* Cd3Se2Te (Cmc21, orthorhombic), Se_Cd^{×} (next to 3 Se and 1 Te), 36-site supercell, all Δμ = 0 relative to the elemental phases: PBEsol E_form 2.39 eV
* Co3Ga (P63/mmc, hexagonal), Ge_Ga, 1 out of 6: PBEsol electronic density of states near the Fermi level (within about 0.4 eV) 1.371 states/eV per atom, spin polarization ratio near the Fermi energy -63.70 %, total spin magnetic moment of the cell 21.72 Bohr magnetons, max. atomic spin moment m_s 1.278 Bohr magnetons
* Ni2CuAg3 (Amm2, orthorhombic): PBE (remark: doubtful: it includes the strain energy of another functional's geometry) formation enthalpy 0.20 eV atom⁻¹
* In2Ga2STe3 (P3m1, trigonal), Mg_In (next to 1 In and 3 S), Mg doping level: 12.5%: r2SCAN+D3(BJ) (remark: doubtful: the moment doesn't fit the electron count, so bands are partly filled on this k-mesh) total spin magnetic moment of the cell 0.557 Bohr magnetons, max. atomic spin moment m_s 0.035 Bohr magnetons
* CsNaF2 (R-3m, rhombohedral): r2SCAN (remark: doubtful) directionally averaged hole effective mass (harmonic mean) 2.380 m0
* TiW2SnS8 (C2/m, monoclinic): LDA (remark: doubtful: it includes the strain energy of another functional's geometry) formation enthalpy -0.80 eV atom⁻¹
* HfPtS4 (P2/m, monoclinic): rev-vdW-DF2 V/N 20.3 Å³ per atom
* Al5GaSe6, atomically thin sheet: r2SCAN (remark: doubtful) electron affinity χ 3.62 eV